Computed values

[r2SCAN meta-GGA] Pt3Os on amorphous ZrO2 (remark: a learned potential made the glass): vacuum work function of the separated metal slab = 5.23 eV, rigid work of separation = 1.55 J/m2
[r2SCAN+rVV10] Ti3P in Pnma, partner: sapphire(0001): r2SCAN+rVV10 work of adhesion W_ad with α-Al₂O₃(0001) = 2.67 J/m2, W_adh/(2γ_film) on a sapphire(0001) substrate calculated with r²SCAN+rVV10 = 0.52
[r2SCAN+rVV10] NaI(100) on a Bi12GeO20(100) substrate: work of separation W_sep = 0.521 J/m2, closest atomic contact across the interface = 2.28 angstrom, dipole-induced potential shift at the interface = 0.459 eV
[r2SCAN+rVV10] KMgF3(110) on a TaBO4(100) substrate: work of separation W_sep = 1.56 J/m2, closest atomic contact across the interface = 2.05 angstrom, dipole-induced potential shift at the interface = -0.873 eV
[r2SCAN+rVV10 with HSE06 band edges] Si(110) deposited on Ca3SiO(100): E_v(film) - E_v(substrate) = -0.776 eV, E_c(film) - E_c(substrate) = -0.213 eV
[r2SCAN+rVV10] Co2MnSi(111) on a SrWO4(112) substrate: closest atomic contact across the interface = 1.90 angstrom, dipole-induced potential shift at the interface = 0.526 eV
[r2SCAN+rVV10] Ag(100) on a NdB3O6(10-1) substrate (remark: this method failed a lab check: work of separation): work of separation W_sep = 0.591 J/m2
[r2SCAN+rVV10] MoP(10-10) on a CdO(100) substrate (remark: this method failed a lab check: work of separation): work of separation W_sep = 1.61 J/m2
[r2SCAN+rVV10] Pt(001) on a CaF2(110) substrate: interfacial distance = 2.54 angstrom
[r2SCAN+rVV10] P42/mnm TaO2(100) on Fd-3m Ge(100), fit 2 (remark: this method failed a lab check: work of separation): work of separation W_sep = 1.11 J/m2
[r2SCAN+rVV10] 2D heterostructure MoSSe/ZrSe2: interlayer binding energy = 15.8 meV/Å², interlayer distance = 3.45 angstrom, interface dipole (ID) = -0.0918 eV
[r2SCAN meta-GGA] Sc6Tl2O in Fm-3m: average volume per atom = 20.1 Å3/atom
[r2SCAN+rVV10] ZrB12(111) on a Cu(111) substrate: work of separation W_sep = 3.96 J/m2, closest atomic contact across the interface = 2.09 angstrom, contact potential difference Φ(film) − Φ(substrate) = 1.29 eV
[r2SCAN+rVV10] Im-3m Fe(110) on P-3m1 CaO2H2(0001), fit 2 (remark: this method failed a lab check: work of separation): work of separation W_sep = 0.531 J/m2
[r2SCAN+rVV10 with HSE06 band edges] LaOCl(001) deposited on PdSe(001): E_v(film) - E_v(substrate) = -2.71 eV, E_c(film) - E_c(substrate) = 1.98 eV
[r2SCAN+rVV10 with HSE06 band edges] LiF(100) deposited on cubic C(100): E_v(film) - E_v(substrate) = -2.24 eV, E_c(film) - E_c(substrate) = 4.30 eV
[HSE06 with spin–orbit coupling] GaSb0.375As0.625/Al0.25In0.75As heterojunction on a (001) In0.375Al0.625As substrate: E_c(second layer) - E_c(first layer) = -0.236 eV, E_v(first layer) - E_v(second layer) = 0.362 eV, calculated band gap E_g of the first layer = 0.766 eV, calculated band gap E_g of the second layer = 0.892 eV
[r2SCAN+rVV10] MgH2(100) on a hexagonal MoTe2(0001) substrate: work of separation W_sep = 0.230 J/m2, closest atomic contact across the interface = 3.06 angstrom, dipole-induced potential shift at the interface = 0.171 eV
[r2SCAN+rVV10] R-3m Ti5Al2C3(0001) on P4/nmm SnO(001): closest atomic contact across the interface = 2.88 angstrom, dipole-induced potential shift at the interface = 0.851 eV
[r2SCAN+rVV10 with HSE06 band edges] SnSe2(0001) deposited on hexagonal MoTe2(0001): E_v(film) - E_v(substrate) = -0.817 eV, E_c(film) - E_c(substrate) = -0.757 eV
[r2SCAN+rVV10 with HSE06 band edges] GaAs(100) deposited on Cu2ZnSnS4(100): E_v(film) - E_v(substrate) = 0.372 eV, E_c(film) - E_c(substrate) = 0.348 eV
[r2SCAN+rVV10 with HSE06 band edges] HoTl(100)/KPrO2(10-14) interface (remark: this method failed a lab check: a barrier's change between two metals on one substrate; 4f levels left out): Schottky barrier Φ_n = 0.416 eV, Schottky barrier Φ_p = 4.61 eV
[r2SCAN+rVV10] Fm-3m Al(111) on R-3m CdCl2(0001): closest atomic contact across the interface = 3.51 angstrom, dipole-induced potential shift at the interface = 0.0350 eV
[r2SCAN+rVV10 with HSE06 band edges] hexagonal Co(0001)/Cs2SnCl6(111) interface (remark: this method failed a lab check: a barrier's change between two metals on one substrate): Schottky barrier Φ_n = 0.270 eV, Schottky barrier Φ_p = 3.65 eV